Relaxed structures from a DFT study of interstitial O near the interface of Al2O3 on GaN(0001)

They can include metastable forms and reference structures, such as a clean host or a free molecule. Learned potentials proposed many of the starting structures, and made any amorphous part.

A periodic cell (Al104Ga150H8N150O159, charge -2), relaxed in HSE06:
571
Lattice="11.037 11.47 0 -11.92 11.47 0 -0.3313 -0.3754 23.6772" pbc="T T T"
N -0.506 4.794 0.028
N -3.598 5.517 0.041
N 3.019 12.399 0.029
N 5.179 14.739 0.028
N 0.342 21.551 0.032
N 2.536 3.978 0.075
N -4.483 8.559 0.132
N 0.827 10.153 0.144
N -3.153 13.917 0.128
N 8.308 13.931 0.119
N 2.093 15.511 0.109
N -0.955 16.258 0.146
N -4.043 16.953 0.071
N 0.337 1.68 0.184
N 4.758 6.248 0.183
N 1.702 7.071 0.234
N -1.377 7.853 0.207
N 6.965 8.542 0.169
N -7.564 9.362 0.18
N 3.909 9.37 0.166
N -5.363 11.634 0.221
N -0.081 13.183 0.226
N 4.317 17.755 0.193
N -2.275 10.888 0.252
N 9.142 10.879 0.285
N 6.103 11.651 0.253
N 1.244 18.544 0.273
N -1.879 19.297 0.314
Ga -0.988 3.037 0.725
Ga 1.224 5.243 0.744
Ga -1.856 6.019 0.73
Ga -8.936 10.617 0.727
Ga -6.758 12.935 0.666
Ga 4.749 12.982 0.705
Ga -9.764 13.65 0.696
Ga 1.742 13.693 0.725
Ga -4.555 15.193 0.68
Ga 6.942 15.228 0.68
Ga -7.61 15.928 0.747
Ga -4.901 6.761 0.764
Ga 3.497 7.577 0.799
Ga 0.373 8.373 0.819
Ga -2.747 9.073 0.833
Ga -5.793 9.819 0.805
Ga 5.668 9.827 0.813
Ga 2.602 10.659 0.776
Ga -0.498 11.377 0.845
Ga -3.597 12.18 0.828
Ga -1.429 14.486 0.787
Ga 3.887 15.957 0.77
Ga 0.788 16.728 0.824
Ga -2.337 17.47 0.82
Ga -5.361 18.209 0.779
Ga 3.043 19.053 0.827
Ga -0.106 19.83 0.84
Ga -0.967 22.806 0.783
Ga 8.678 9.08 0.896
Ga 7.867 12.209 0.855
N 2.112 2.198 2.669
N -0.969 2.983 2.698
N 4.307 4.485 2.714
N 1.233 5.266 2.709
N -1.848 6.029 2.708
N -4.938 6.796 2.727
N 6.532 6.785 2.744
N 3.445 7.568 2.748
N -5.824 9.855 2.747
N -8.94 10.622 2.7
N 2.565 10.637 2.737
N 10.95 11.377 2.734
N -6.735 12.907 2.659
N 4.76 12.927 2.695
N 1.682 13.688 2.699
N -1.413 14.451 2.738
N -4.524 15.194 2.681
N 6.97 15.212 2.686
N 3.874 15.973 2.734
N 0.367 8.34 2.759
N -2.737 9.093 2.77
N 8.721 9.094 2.822
N 5.653 9.86 2.763
N -0.519 11.392 2.773
N -3.624 12.156 2.761
N 7.852 12.169 2.787
N 0.788 16.745 2.764
N -2.307 17.488 2.771
N 2.997 19.04 2.764
N -0.09 19.806 2.777
Ga 0.349 1.704 3.346
Ga 2.543 3.978 3.343
Ga -3.614 5.513 3.34
Ga -5.408 11.655 3.35
Ga -8.491 12.405 3.335
Ga -6.284 14.682 3.328
Ga 5.215 14.702 3.342
Ga -0.529 4.759 3.359
Ga 4.76 6.27 3.353
Ga 1.68 7.042 3.372
Ga -1.407 7.805 3.366
Ga -4.505 8.575 3.38
Ga 6.952 8.569 3.409
Ga -7.605 9.365 3.362
Ga 3.881 9.356 3.378
Ga 0.811 10.118 3.397
Ga -2.295 10.88 3.389
Ga 9.179 10.889 3.402
Ga 6.074 11.657 3.375
Ga 3.006 12.422 3.36
Ga -0.078 13.185 3.375
Ga -3.191 13.951 3.362
Ga 8.299 13.964 3.366
Ga 2.116 15.463 3.374
Ga -0.976 16.228 3.398
Ga -4.082 16.966 3.365
Ga 4.332 17.756 3.358
Ga 1.233 18.526 3.401
Ga -1.864 19.278 3.397
Ga 0.351 21.59 3.398
N 0.342 1.695 5.311
N 2.532 3.982 5.309
N -0.537 4.75 5.322
N -3.624 5.522 5.299
N 4.753 6.285 5.312
N 1.664 7.039 5.327
N -1.415 7.807 5.321
N -4.509 8.592 5.325
N -7.616 9.364 5.316
N 3.869 9.353 5.332
N 0.789 10.107 5.342
N -2.296 10.881 5.334
N -5.406 11.655 5.302
N 6.076 11.651 5.329
N -8.504 12.409 5.297
N 2.987 12.413 5.319
N -0.092 13.173 5.328
N -3.185 13.943 5.317
N 8.299 13.941 5.331
N -6.286 14.693 5.292
N 5.205 14.701 5.306
N 2.101 15.465 5.332
N -0.979 16.227 5.348
N -4.078 16.986 5.319
N 4.32 17.769 5.314
N 1.221 18.52 5.349
N -1.863 19.281 5.348
N 0.336 21.581 5.346
N 6.958 8.587 5.357
N 9.179 10.884 5.355
Ga 4.302 4.496 5.927
Ga -4.941 6.801 5.937
Ga -8.046 7.575 5.949
Ga -5.843 9.87 5.94
Ga -3.634 12.153 5.942
Ga -6.742 12.917 5.94
Ga -4.524 15.205 5.948
Ga 3.879 15.979 5.931
Ga -0.093 -0.078 5.995
Ga 2.096 2.205 5.972
Ga -0.97 2.967 5.977
Ga -4.067 3.746 5.952
Ga 1.219 5.259 5.978
Ga -1.864 6.024 5.955
Ga 6.52 6.793 5.954
Ga 3.427 7.563 5.951
Ga 0.345 8.318 5.971
Ga -2.732 9.089 5.956
Ga 8.737 9.094 5.978
Ga 5.63 9.872 5.974
Ga -8.94 10.634 5.97
Ga 2.549 10.629 5.974
Ga -0.529 11.387 5.975
Ga 7.841 12.155 5.974
Ga 4.751 12.923 5.958
Ga 1.667 13.68 5.977
Ga -1.42 14.44 5.971
Ga 0.781 16.738 5.992
Ga -2.317 17.497 5.967
Ga -0.102 19.797 5.989
N 2.08 2.206 7.938
N -0.967 2.951 7.942
N -4.072 3.745 7.904
N 4.291 4.505 7.875
N 1.203 5.259 7.948
N -1.877 6.017 7.906
N -4.939 6.819 7.881
N 6.523 6.81 7.902
N -8.059 7.582 7.898
N 3.415 7.568 7.9
N 0.339 8.311 7.922
N -2.723 9.09 7.902
N 8.749 9.091 7.928
N -5.854 9.881 7.883
N 5.617 9.885 7.926
N -8.959 10.637 7.918
N 2.532 10.628 7.923
N -0.522 11.381 7.926
N -3.634 12.147 7.888
N 7.831 12.14 7.934
N -6.761 12.919 7.888
N 4.73 12.924 7.907
N 1.654 13.68 7.933
N -1.419 14.436 7.925
N -4.526 15.208 7.898
N 3.87 15.991 7.875
N -2.327 17.494 7.915
N -0.105 19.785 7.942
N -0.088 -0.091 7.954
N 0.768 16.737 7.961
Ga -2.749 2.458 8.544
Ga -6.709 6.314 8.485
Ga 4.749 6.291 8.498
Ga -4.509 8.62 8.504
Ga 6.962 8.615 8.522
Ga -7.622 9.376 8.529
Ga -2.296 10.882 8.542
Ga -5.413 11.672 8.525
Ga -3.196 13.926 8.529
Ga -6.305 14.701 8.506
Ga 5.187 14.709 8.511
Ga 2.127 15.461 8.54
Ga 0.339 1.671 8.645
Ga 2.545 3.984 8.564
Ga -0.58 4.749 8.588
Ga -3.642 5.536 8.56
Ga 1.662 7.05 8.572
Ga -1.423 7.786 8.568
Ga 3.849 9.351 8.554
Ga -10.699 10.087 8.613
Ga 0.782 10.082 8.589
Ga 9.18 10.879 8.583
Ga 6.049 11.674 8.592
Ga -8.516 12.409 8.587
Ga 2.976 12.403 8.577
Ga -0.107 13.155 8.591
Ga -1.026 16.226 8.575
Ga -4.091 16.993 8.555
Ga 1.23 18.532 8.577
Ga -1.867 19.26 8.583
N -6.698 6.343 10.404
N 4.759 6.3 10.423
N -4.504 8.679 10.432
N -6.315 14.713 10.436
N 5.171 14.726 10.44
N -2.754 2.456 10.479
N 2.561 3.989 10.529
N -3.682 5.54 10.52
N 1.675 7.031 10.54
N -1.431 7.752 10.511
N 6.964 8.66 10.452
N -7.639 9.4 10.463
N 3.828 9.35 10.498
N 0.786 10.029 10.543
N -2.277 10.894 10.478
N 9.194 10.879 10.528
N -5.427 11.719 10.457
N -8.547 12.412 10.544
N 2.939 12.399 10.53
N -3.195 13.933 10.463
N 2.155 15.462 10.501
N -1.057 16.227 10.546
N -4.12 16.992 10.515
N -1.868 19.223 10.532
N 0.33 1.629 10.649
N -0.618 4.741 10.556
N -10.692 10.017 10.573
N 5.998 11.719 10.561
N -0.119 13.142 10.566
N 1.251 18.504 10.561
Ga -4.1 3.726 11.047
Ga 0.769 16.691 11.006
Ga 4.348 4.54 11.093
Ga 1.192 5.242 11.07
Ga -4.97 6.891 11.094
Ga 6.492 6.854 11.057
Ga -7.991 7.613 11.072
Ga 3.456 7.554 11.117
Ga -2.714 9.117 11.062
Ga 8.749 9.099 11.092
Ga -5.856 9.94 11.051
Ga 5.601 9.899 11.093
Ga -3.646 12.144 11.149
Ga -6.769 12.958 11.136
Ga -1.467 14.416 11.132
Ga -4.553 15.18 11.055
Ga 3.933 16.053 11.066
Ga -1.019 2.931 11.164
Ga 0.318 8.24 11.232
Ga -8.961 10.623 11.212
Ga 2.516 10.611 11.194
Ga -0.525 11.316 11.201
Ga 7.821 12.145 11.172
Ga 4.648 13.023 11.213
Ga 1.655 13.692 11.154
Ga -0.12 19.706 11.248
Ga 2.098 2.23 11.25
Ga -1.954 6.023 11.284
Ga -12.01 11.256 11.305
Ga -2.403 17.493 11.274
H -3.596 12.094 12.688
H 7.888 12.105 12.709
O 6.551 7.329 12.822
O -4.872 7.459 12.841
O 0.632 16.465 12.834
O 1.002 5.152 12.89
O 3.811 7.372 12.921
O -7.572 7.585 12.862
O -2.388 9.011 12.888
O 5.272 9.865 12.908
O -6.164 10.1 12.853
O -4.633 14.803 12.868
O 6.833 14.811 12.862
O -7.216 16.112 12.948
O 4.376 16.345 12.889
O -2.895 20.391 12.914
O -0.262 10.897 12.997
O -7.026 13.181 12.955
O 4.174 13.594 12.966
O 1.355 13.859 12.99
O 1.829 2.553 13.09
O -1.115 2.996 13.085
O -2.451 6.125 13.12
O 0.196 7.945 13.102
O -8.975 10.855 13.088
O 2.565 10.872 13.07
O -1.544 14.49 13.067
O -2.91 17.586 13.132
O -0.255 19.282 13.133
O -0.729 22.112 13.087
Al -3.293 7.708 13.683
Al -3.831 19.112 13.667
Al 5.234 8.242 13.824
Al -6.181 8.504 13.808
Al -6.355 14.651 13.766
Al 5.156 14.868 13.755
Al 0.083 15 13.773
Al -2.79 2.864 13.873
Al 0.451 3.681 13.853
Al -0.857 9.386 13.909
Al -7.332 11.082 13.907
Al -3.218 14.384 13.887
Al 3.621 17.622 13.888
Al 0.391 17.833 13.921
Al 3.967 5.933 13.99
Al 4.118 10.729 13.978
Al 0.797 6.488 14.111
Al -1.402 20.619 14.073
Al 1.121 11.35 14.231
Al -10.392 11.04 14.323
Al 2.529 13.918 14.365
Al -9.205 13.845 14.64
O 8.152 12.759 14.728
O 2.001 17.703 14.695
O -3.266 12.823 14.759
O -0.329 5.071 14.884
Al -2.196 5.705 14.939
O 2.452 5.955 14.887
O 6.904 8.573 14.85
O -4.529 8.689 14.853
O -7.235 9.544 14.936
O 5.023 11.879 14.947
O -0.733 16.757 14.859
Al -2.58 17.206 14.909
O 5.109 6.761 15.025
O 4.132 9.276 15.009
O -7.819 14.928 15.045
O 3.688 15.19 14.966
O -6.433 6.966 15.065
O -2.049 7.579 15.1
O 0.673 9.836 15.052
O -6.373 11.977 15.092
O -0.06 12.403 15.127
O -2.331 19.082 15.097
O 0.361 0.695 15.163
O -2.609 3.99 15.157
O 9.355 10.187 15.19
O -2.009 10.306 15.155
O -8.878 12.181 15.227
O 2.56 12.301 15.181
O -5.255 14.441 15.226
O 6.149 14.408 15.222
O -2.957 15.504 15.177
O 0.189 20.989 15.232
Al 9.631 11.9 15.343
O 1.011 14.668 15.283
O 1.254 3.069 15.443
Al -1.77 12.038 15.387
Al 6.508 12.6 15.568
Al -4.871 12.654 15.631
O -4.055 5.91 15.695
O 0.583 7.235 15.682
O -4.379 17.417 15.709
Al -3.458 9.646 15.918
Al 7.868 9.619 15.931
Al 6.437 7.285 16.14
Al -4.981 7.369 16.116
Al -4.074 4.189 16.301
Al -4.47 15.694 16.29
Al 0.762 8.778 16.392
Al 2.057 18.039 16.43
O 7.165 11.067 16.538
Al 3.981 12.297 16.467
Al 2.072 6.418 16.622
Al -7.378 9.225 16.617
O -4.152 11.112 16.565
Al -7.405 12.334 16.553
Al 0.248 13.563 16.607
Al -0.54 16.691 16.649
Al 0.511 1.832 16.654
Al -0.258 4.889 16.683
Al 3.911 9.079 16.719
Al 3.857 15.469 16.702
O -8.821 8.263 16.798
O -1.558 13.024 16.84
Al -7.631 15.434 16.76
O 0.334 18.211 16.771
O -1.256 1.274 16.852
O -1.797 5.742 16.87
Al 0.464 20.337 16.875
Al -1.933 7.535 17.035
O -2.153 17.344 17.014
Al -2.394 19.105 16.996
O 2.382 8.21 17.062
O -3.541 8.311 17.1
O 7.884 8.267 17.09
O 5.618 12.859 17.163
O -6.148 8.108 17.348
O -0.765 8.914 17.307
O -5.724 12.92 17.259
O 3.349 13.875 17.253
O 3.229 5.234 17.446
O 5.224 7.991 17.355
O 3.863 10.729 17.401
O -8.106 13.82 17.37
O -6.008 15.954 17.371
O 5.431 15.969 17.374
O 2.747 16.736 17.383
O -0.223 3.352 17.537
O -7.459 10.773 17.497
O -0.29 15.174 17.475
O -1.244 20.348 17.468
O 0.726 5.87 17.72
O -3.025 3.753 17.774
O -3.403 15.315 17.771
Al -1.944 2.385 18.029
Al -2.405 13.929 18.047
Al -4.741 11.806 18.089
Al 6.59 11.793 18.078
O -10.532 12.742 18.098
O 1.066 12.979 18.159
O -9.984 9.757 18.451
Al -2.446 5.27 18.716
Al -2.842 16.844 18.726
O -3.395 12.63 18.781
O 7.962 12.597 18.755
O -1.82 7.02 18.878
Al -1.06 9.394 18.991
O 1.959 10.102 19.043
Al 2.896 13.88 18.958
Al 5.07 7.608 19.092
Al -6.401 7.707 19.051
Al -8.501 13.779 19.099
O -2.263 18.696 19.094
O 5.75 10.749 19.222
Al -10.46 11.357 19.176
Al -5.986 16.069 19.194
Al 5.433 16.121 19.18
Al -1.738 20.699 19.172
O -2.682 10.11 19.335
Al 3.784 10.584 19.333
O -5.506 10.742 19.26
O -0.531 11.079 19.274
Al 1.158 11.618 19.341
Al -0.085 14.966 19.342
Al 0.3 3.309 19.382
O 2.153 3.59 19.355
Al 2.947 5.276 19.366
O -6.836 6.04 19.396
O 8.587 10.081 19.406
Al -7.346 10.64 19.375
O 1.732 15.213 19.387
Al 2.486 16.85 19.383
O 1.195 18.129 19.432
O -1.141 22.397 19.385
O -0.978 2.076 19.536
O 4.708 5.929 19.463
Al -0.054 6.516 19.48
O -7.734 8.816 19.46
O -1.344 13.718 19.472
O -1.195 16.444 19.459
O -0.854 4.763 19.576
O 3.795 8.691 19.588
O -8.525 12.028 19.598
O -3.977 5.168 19.718
O 1.863 6.623 19.707
O 0.144 8.341 19.69
Al 1.945 8.43 19.709
Al 9.329 11.889 19.681
Al -1.987 11.99 19.672
O 2.969 12.269 19.708
O -7.01 14.684 19.721
O 4.371 14.786 19.693
O -4.358 16.639 19.732
Al 1.485 19.921 19.663
Al -4.257 9.631 19.814
O -4.959 8.077 19.929
Al 6.98 9.707 19.89
Al -0.659 18.141 19.873
O 6.495 8.063 19.959
O -0.352 19.954 20.141
O -10.334 11.144 21.121
O 0.557 3.497 21.305
O 3.126 5.005 21.326
O -7.468 10.615 21.336
O 3.871 10.64 21.337
O 1.072 11.434 21.308
O 0.118 15.11 21.317
O 2.594 16.688 21.325
O -0.597 6.314 21.431
O -2.521 12.102 21.405
O 8.807 12.064 21.426
O -5.153 13.516 21.398
O 6.268 13.569 21.386
O -9.433 8.635 21.482
O 1.909 8.731 21.538
O -8.484 13.701 21.522
O -2.54 3.842 21.589
Al -3.863 5.13 21.647
O -4.094 9.707 21.589
Al -8.755 11.887 21.65
Al -6.636 14.394 21.597
Al 4.804 14.454 21.587
O -2.935 15.308 21.609
O -6.071 16.207 21.594
O 5.361 16.272 21.577
O -1.15 17.771 21.6
Al -0.852 4.527 21.718
O -3.378 6.917 21.701
O -1.256 9.3 21.686
O 7.153 9.755 21.665
Al 2.754 12.027 21.718
O 3.013 13.856 21.668
Al -4.3 16.581 21.678
O 4.812 7.607 21.796
O -6.605 7.654 21.753
O -3.917 18.369 21.759
O -1.947 20.708 21.758
Al 0.013 21.039 21.755
Al 2.246 3.575 21.855
Al 6.604 8.045 21.896
Al -4.781 8.053 21.866
Al 3.615 8.993 21.95
Al 0.545 9.81 21.934
Al -3.534 13.584 21.92
Al 7.892 13.6 21.901
Al 1.811 15.174 21.887
Al -1.295 15.974 21.938
Al 4.497 5.852 21.986
Al -1.712 7.51 22.025
Al -7.799 8.991 21.994
Al 4.048 17.394 22.011
Al 8.701 10.448 22.139
Al -2.597 10.46 22.103
Al -2.316 18.98 22.164
H -0.008 1.292 22.842
H 1.342 6.737 22.891
H -5.667 11.242 22.878
H 5.8 11.253 22.91
H -0.413 12.77 22.884
H 0.913 18.192 22.932
N -8.827 11.967 23.643
N -6.652 14.317 23.667
